Calculated properties

crystal & space group & system & theory & remark & result \\
\hline
monoclinic ZrPtSe₄ & P2/m, #10 & - & r²SCAN+D3(BJ) & - & volume 23.4 Å³/atom \\
monoclinic Mn₂AlSb & P2₁, #4 & uniaxial strain ∥ [001]: +2% & DFT-PBEsol & - & density of states within about 0.2 eV of the Fermi level 0.546 states/eV per atom; spin polarisation near the Fermi level -35.18 %; largest spin moment on one atom 2.475 μB \\
tetragonal FeAuGa₂ & P4/mmm, #123 & - & SevenNet-l3i5 (machine-learned potential) & without LO-TO splitting & highest zone-center phonon frequency 240 cm-1 \\
rhombohedral CdHg₄S₅ & R3m, #160 & - & PET-OMAD-S (machine-learned potential) & - & shear modulus (Hill average) 13.80 GPa; Young's modulus (Hill average) 38.43 GPa; elastic constant C11 79.33 GPa; elastic constant C12 53.80 GPa; elastic constant C13 44.78 GPa; elastic constant C33 88.83 GPa \\
defect chalcopyrite HgGa₂Se₄ & - & uniaxial strain ∥ [001]: -1.5% & DFT-PBEsol & doubtful & static dielectric constant 13.5 \\
CsKHCl & P4mm & +1.2% uniaxial strain along [001] & DFT-PBEsol & - & mean transverse strain -0.224 % \\
trigonal Cd₂STe & P3m1, #156 & biaxially strained by +1.5% in the (0001) plane & PBE+D4 & - & energy relative to the unstrained cell 2.877 meV/atom; mean in-plane stress, positive in tension 1.083 GPa \\
orthorhombic Ti₂NbVS₈ & Pmmm, #47 & - & DFT (LDA) & - & formation energy -1.27 eV/atom \\
SiGe & P63/mmc & - & GFN1-xTB (tight binding) & - & density of states within about 0.2 eV of the Fermi level 0.469 states/eV per atom; mean Fermi velocity 6.433 10⁵ m/s; energy relative to the P3m1 structure 370.6 meV/atom \\
hexagonal MoP & P6₃/mmc, #194 & uniaxial strain ∥ [11̄00]: +1.5% & DFT-r2SCAN & - & energy relative to the unstrained cell 2.920 meV/atom; uniaxial stress, positive in tension 4.285 GPa \\
tetragonal YLuAl₂O₆ & I4̄2m, #121 & under 5 GPa pressure & DFT-r2SCAN & - & volume 9.7 Å³/atom \\
ZrS₂ & - & isolated sheet, biaxially strained in plane by -1% & DFT-PBEsol & - & energy relative to the unstrained cell 2.426 meV/atom; mean in-plane stress, positive in tension -0.978 N/m \\
trigonal MnNi₂ & P3̄m1, #164 & - & DFT-PBE & without LO-TO splitting & highest zone-center phonon frequency 280 cm-1 \\
orthorhombic VHf₂NbO₈ & Cmm2, #35 & - & WC & doubtful: it includes the strain energy of another functional's geometry & formation energy -3.00 eV/atom \\
In2CO & Imma & - & DFT-PBE & - & energy relative to the R-3m order -12.12 meV/atom \\
trigonal MgCdSSe & P3m1, #156 & +3.6% axial strain along [112̄0] at fixed cross-section & DFT-PBEsol & - & static dielectric constant 8.8 \\